Calculations on Cd substituting for V (site 2 of 2) in V2TiMoS8 in Pmm2 (1 in 4) with LDA yield a density of states within about 0.4 eV of the Fermi energy of 0.645 states/eV per atom, a spin polarization near the Fermi level of 10.10 %, a total spin moment ms of the cell of 2.382 Bohr magnetons and a largest local magnetic moment (spin contribution) of 0.857 Bohr magnetons.
With MACE-MPA-0 (machine-learned potential), we obtain for GaAl4As2Sb3(010) surface in Cm, No. 8 (film 4.2 angstroms in thickness) a surface energy of 0.48 J/m2.
Calculations on the (110) surface of ScHfCu in I4mm (4.4 Å film) with HSE06 yield a calculated E_gap of 0.00 eV.
With GGA-PBEsol, we obtain for NiAu2 in C2/m, No. 12 a shortest interatomic distance d_min of 2.439 Å.
With GGA-PBEsol, we obtain for rhenium replacing molybdenum (site 1 of 2) in Mo2Ir3Co3 in P-6m2, No. 187 (1-in-6 replacement) a density of states within about 0.4 eV of the Fermi energy of 0.830 states/eV per atom, a spin polarization near the Fermi level of 3.86 %, a total spin moment ms of the cell of 4.556 Bohr magnetons and a largest local magnetic moment (spin contribution) of 0.597 Bohr magnetons.
Calculations on ruthenium replacing cobalt (site 1 of 2) in Sc5Co4Ni in P4/mmm, No. 123 (1-in-16 replacement) with r²SCAN yield a lattice parameter along the a axis of 3.145 Å, a c-axis length of 15.71 Å, a mean distance between the dopant and its 8 nearest neighbours of 2.735 Å and a volumetric strain based on volume per atom of 0.262 %.
With MACE-MPA-0 (machine-learned potential), we obtain for Nb3WMo8 in Immm, No. 71 an atomic volume of 16.3 Å^3/atom.
With GGA-PBEsol, we obtain for YAgS2(001) surface in P-421m, No. 113 (film 16.3 angstroms in thickness) a surface energy of 0.57 J/m2.
With r²SCAN, we obtain for a neutral silicon antisite on the nickel site in LaNiSiN in P4/nmm, No. 129 (32-atom supercell) a density of states within about 0.4 eV of the Fermi energy of 0.344 states/eV per atom.
With optB86b-vdW, we obtain for calcium replacing scandium in discandium carbide in P-3m1, No. 164 (1-in-18 replacement) a density of states within about 0.4 eV of the Fermi energy of 0.821 states/eV per atom.
With r²SCAN, we obtain for silver replacing zinc (site 3 of 3) in Ca2Zn4Ga3Si in P-4m2, No. 115 (1-in-12 replacement) a substitutional energy of 0.27 eV.
With HISS, we obtain for Rh4Pt5Zn(101) surface in P4/mmm, No. 123 (film 8.1 angstroms in thickness) an E_vac − EF of 4.72 eV.